Simulation summary

Task: estimate the r²SCAN+rVV10 result for Cd1 O6 Ta1 V1 (space group Cm).
Answer: theoretical density 6.55 g/cm3, signed distance to the hull of all other phases (positive above) 33 meV per atom and energy of cohesion 6.05 eV per atom

Q: What does r²SCAN, for one domain at 0 K give for Ag3 I1 S1 (space group R3)?
A: The magnitude of the longitudinal piezoelectric coefficient d$_{33}$ along c is 6.7 pC/N.

Task: estimate the HSE06 result for Cl3 Li1 Rb2 (space group P4/nmm).
Answer: computed E$_{g}$^dir 6.38 eV

Q: What does LDA give for SiP2 (space group Pnnm)?
A: The TD-DFT optical penetration depth δ$_{p}$ at λ = 30.4 nm is 236.0 nm, the TD-DFT optical penetration depth δ$_{p}$ at λ = 58.4 nm is 27.5 nm, the R(30.4 nm) from TDDFT is 0.35 %, the R(58.4 nm) from TDDFT is 18.7 % and the optical penetration depth at 30.4 nm divided by that at 58.4 nm is 8.6.